{"compound": "wolframite-type MoNiO4", "system": "substitutional Al impurity at the Ni site, site fraction 1/4", "method": "r²SCAN", "remark": "not the ground state", "lattice constant a [Å]": 4.533, "lattice constant b [Å]": 5.603, "lattice constant c [Å]": 4.866, "mean distance from the doped site to its 6 nearest neighbours [Å]": 1.927, "change in volume per atom [%]": -1.797}
{"compound": "AuLiBr2", "space_group": "R-3m, #166", "method": "PBEsol", "lattice constant a [Å]": 3.955, "lattice constant c [Å]": 22.86, "density [g/cm³]": 5.852, "mean distance to the nearest neighbour [Å]": 2.479, "mean distance from Li to its 6 nearest neighbours [Å]": 2.676}
{"compound": "In3Ga2Al2As7", "space_group": "I-4m2", "method": "PBEsol", "lattice constant a [Å]": 4.132, "lattice constant c [Å]": 40.94}
{"compound": "TlZnCl3", "space_group": "C2/m", "method": "HSE06", "lattice constant a [Å]": 12.54, "lattice constant b [Å]": 9.554, "lattice constant c [Å]": 5.054, "density [g/cm³]": 4.127, "mean distance to the nearest neighbour [Å]": 2.457, "β of the conventional cell [°]": 91.04}
{"compound": "Sc4CSe3", "space_group": "Cmmm", "method": "r²SCAN", "lattice constant a [Å]": 7.587, "lattice constant b [Å]": 10.62, "lattice constant c [Å]": 3.665}
{"compound": "Mo8V3", "space_group": "C2/m, #12", "method": "r²SCAN", "lattice constant a [Å]": 9.824, "lattice constant b [Å]": 3.105, "lattice constant c [Å]": 11.16}
{"compound": "Bi2BaF12", "space_group": "P-1, #2", "method": "r2SCAN+D3(BJ)", "lattice constant a [Å]": 4.994, "lattice constant b [Å]": 5.006, "lattice constant c [Å]": 9.065, "density [g/cm³]": 5.923, "mean distance to the nearest neighbour [Å]": 2.054, "mean spacing of the layers [Å]": 8.852}
{"compound": "AlIrTaLi", "space_group": "F-43m, #216", "method": "r²SCAN", "lattice constant a [Å]": 6.128, "density [g/cm³]": 11.75, "mean distance to the nearest neighbour [Å]": 2.654, "shortest distance between two atoms [Å]": 2.654}
{"compound": "ZnCu2SiS2Te2", "space_group": "Fmm2, #42", "method": "HSE06", "lattice constant a [Å]": 7.850, "lattice constant b [Å]": 8.104, "lattice constant c [Å]": 11.24, "density [g/cm³]": 5.014, "mean distance to the nearest neighbour [Å]": 2.332, "mean distance from Cu to its 4 nearest neighbours [Å]": 2.458}
{"compound": "NiTi2", "space_group": "Fd-3m, #227", "system": "substitutional Mo impurity at the Ti site (6-fold site), site fraction 1/16", "method": "r²SCAN", "lattice constant a [Å]": 11.22, "mean distance from the doped site to its 6 nearest neighbours [Å]": 2.518, "change in volume per atom [%]": -0.530}
{"compound": "MoCu15Au16", "space_group": "I4/mmm, #139", "method": "r²SCAN", "lattice constant a [Å]": 8.203, "lattice constant c [Å]": 13.98}
{"compound": "L12 Fe3Ga", "space_group": "Pm-3m", "system": "Sn substituting for Ga, 1 in 8", "method": "r²SCAN", "lattice constant a [Å]": 3.663, "mean distance from the doped site to its 12 nearest neighbours [Å]": 2.646, "change in volume per atom [%]": 1.862}
{"compound": "PtScY", "space_group": "P-62m, #189", "method": "r²SCAN", "lattice constant a [Å]": 7.101, "lattice constant c [Å]": 4.652, "density [g/cm³]": 8.067, "mean distance to the nearest neighbour [Å]": 2.785, "shortest distance between two atoms [Å]": 2.680}
{"compound": "Ag6MgCa", "space_group": "Pmm2, #25", "system": "substitutional Au impurity at the Ag site (site 3 of 4), site fraction 1/24", "method": "PBEsol", "lattice constant a [Å]": 4.805, "lattice constant b [Å]": 5.948, "lattice constant c [Å]": 5.109, "mean distance from the doped site to its 12 nearest neighbours [Å]": 2.945, "change in volume per atom [%]": -0.070}
{"compound": "Pb2Ag5O6", "space_group": "P-31m, #162", "system": "substitutional Sb impurity at the Pb site, site fraction 1/4", "method": "r²SCAN", "lattice constant a [Å]": 6.035, "lattice constant c [Å]": 6.282, "mean distance from the doped site to its 6 nearest neighbours [Å]": 2.008, "change in volume per atom [%]": -0.330}
{"compound": "Hg6SeTe5", "space_group": "P2, #3", "system": "substitutional I impurity at the Te site (site 1 of 3), site fraction 1/10", "method": "r²SCAN", "lattice constant a [Å]": 7.936, "lattice constant b [Å]": 4.672, "lattice constant c [Å]": 10.40, "mean distance from the doped site to its 4 nearest neighbours [Å]": 3.370, "change in volume per atom [%]": -0.099}
{"compound": "R-phase FeBiO3", "system": "substitutional K impurity at the Bi site, site fraction 1/8", "method": "r²SCAN", "lattice constant a [Å]": 5.543, "lattice constant c [Å]": 13.88, "mean distance from the doped site to its 6 nearest neighbours [Å]": 2.703, "change in volume per atom [%]": -1.169}
{"compound": "ZnAg2SiTe4", "space_group": "I-42m, #121", "system": "substitutional Al impurity at the Si site, site fraction 1/5", "method": "r²SCAN", "lattice constant a [Å]": 6.069, "lattice constant c [Å]": 13.03, "mean distance from the doped site to its 4 nearest neighbours [Å]": 2.630, "change in volume per atom [%]": 0.113}
{"compound": "Zn3Hg2S3Se2", "space_group": "R3m, #160", "system": "substitutional I impurity at the Se site (site 1 of 2), site fraction 1/8", "method": "r²SCAN", "lattice constant a [Å]": 4.002, "lattice constant c [Å]": 51.17, "mean distance from the doped site to its 4 nearest neighbours [Å]": 2.935, "change in volume per atom [%]": 2.073}
{"compound": "Ba3SiCl2", "space_group": "Immm", "method": "r²SCAN", "lattice constant a [Å]": 4.801, "lattice constant b [Å]": 6.569, "lattice constant c [Å]": 13.89}
{"compound": "Hf2CoSn", "space_group": "P21/m", "method": "r²SCAN", "lattice constant a [Å]": 5.703, "lattice constant b [Å]": 3.682, "lattice constant c [Å]": 7.742, "density [g/cm³]": 11.43, "mean distance to the nearest neighbour [Å]": 2.587, "β of the conventional cell [°]": 107.1}
{"compound": "Cu2TiGe", "space_group": "P4/mmm, #123", "system": "substitutional Si impurity at the Ge site, dopant: Si, 12.5%", "method": "r²SCAN", "lattice constant a [Å]": 3.683, "lattice constant c [Å]": 3.989, "mean distance from the doped site to its 12 nearest neighbours [Å]": 2.650, "change in volume per atom [%]": -0.535}
{"compound": "FeAs4", "space_group": "C2/m, #12", "system": "substitutional S impurity at the As site (next to 3 As and 1 Fe), site fraction 1/24", "method": "r²SCAN", "lattice constant a [Å]": 10.26, "lattice constant b [Å]": 3.763, "lattice constant c [Å]": 4.953, "mean distance from the doped site to its 4 nearest neighbours [Å]": 2.447, "change in volume per atom [%]": -0.127}
{"compound": "HfFe2PbO6", "space_group": "Amm2, #38", "system": "substitutional H impurity at the O site (next to 1 Fe and 1 Hf), dopant: H, 5.56%", "method": "HSE06", "remark": "not the ground state", "lattice constant a [Å]": 6.874, "lattice constant b [Å]": 5.876, "lattice constant c [Å]": 8.876, "mean distance from the doped site to its 2 nearest neighbours [Å]": 1.949, "change in volume per atom [%]": -0.191}